Compound & Space group & System & Functional & Remark & Calculated bandgap [eV] & experiment \\
\hline
Al2NP & Pmc21 & -2% biaxial strain in the (010) plane & HSE06 & - & 1.28 & - \\
RbCdBiI$_{6}$ & P312 & - & PBEsol & - & 2.72 & - \\
Ti$_{2}$Pt$_{2}$GeSi & R3m & - & HSE06 & - & 1.68 & - \\
ScVB$_{4}$ & P6/mmm & - & LDA (VWN) & - & 0.00 & - \\
1T-NbSe$_{2}$ & - & - & vdW-DF-cx & - & 0.00 & NbSe2 (trigonal prismatic polymorph): band gap = 0 eV (a metal, no gap) \\
Zr$_{4}$WCr & P4/mmm & in the Ta$_{4}$WCr lattice & PBEsol & - & 0.00 & - \\
Si$_{3}$C & R$\bar{3}$m & - & HSE06 & - & 0.00 & - \\
CdSiN$_{2}$ & I$\bar{4}$m2 & - & HISS & doubtful & 1.33 & - \\
Ag$_{4}$Al & I4/m & - & LDA & - & 0.00 & - \\
NaHgSbSe$_{4}$ & I$\bar{4}$ & - & GW (G0W0 from HSE06) & - & 2.65 & - \\
InAl3N4 & Amm2 & - & vdW-DF2 & - & 2.35 & - \\
Na$_{2}$ThP$_{2}$ & P$\bar{3}$m1 & - & LDA (VWN) & - & 1.33 & - \\
HfSSe & P3m1 & 1.5 GPa & r²SCANh & - & 1.11 & - \\
Y$_{2}$RuNi$_{3}$ & R$\bar{3}$m & - & HSE06 & - & 0.00 & - \\
NaAuBaTeSe & P2 & -2.4% uniaxial strain along [010], other dimensions held & HSE06 & - & 2.72 & - \\
ZnMoN$_{2}$ & P6$_{3}$/mmc & - & LDA & - & 0.22 & - \\
LaAu$_{2}$Zn$_{2}$ & I4/mmm & uniaxial [001] strain of +1.5%, laterally clamped & vdW-DF-cx & - & 0.00 & - \\
Al4SiGe3P4 & Cm & - & DSH+SOC & - & 1.32 & - \\
H2InBr5 & P1 & - & DD-r²SCANH & - & 5.49 & - \\
B$_{4}$AsP$_{3}$ & Cm & - & DD-r²SCANH & - & 1.78 & - \\
Cd8SeTe7 & P-4m2 & - & evGW0@PBEsol & - & 1.15 & - \\
La$_{4}$Zn$_{3}$Ga & R$\bar{3}$m & - & HSE06 & - & 0.00 & - \\
WPt$_{3}$Zn$_{2}$ & P4/mmm & - & PBEsol & - & 0.00 & - \\
ZrPtSi2 & R-3m & - & AM05 & - & 0.00 & - \\
AgZnAsO$_{4}$ & I$\bar{4}$ & biaxially strained by +1.5% in the (001) plane, cell otherwise fixed & HSE06 & - & 2.87 & - \\
Ba$_{3}$SrAg$_{4}$Se$_{6}$ & Cm & (100) in-plane biaxial strain of -1% & r²SCAN+D4 & - & 1.52 & - \\
Cu4MnSe4 & I-42m & at 4 GPa & N12 & - & 0.00 & - \\
ZnIn$_{2}$Se$_{4}$ & P$\bar{4}$2m & (001) in-plane biaxial strain of +1% & GW (G0W0 from r²SCAN) & - & 1.98 & unstrained ZnIn2Se4 (phase not stated): band gap = 1.82 eV (single crystal, photoelectric measurements) \\
TiPt$_{2}$ & I4/mmm & - & HISS & - & 0.00 & - \\
Lu2GeMoO8 & I-4 & on the lattice of La2GeMoO8 & mBJ & - & 2.85 & - \\
TiVCr$_{4}$ & F$\bar{4}$3m & in the TiTaCr$_{4}$ lattice & MS-PBEl & - & 0.00 & - \\
HgAlSBr & P3m1 & - & r²SCAN+D3(BJ) & - & 1.78 & - \\